{"compound": "tetragonal Mg2HgSeTe2", "space_group": "I-4m2", "method": "WC", "me* [m₀]": 0.09}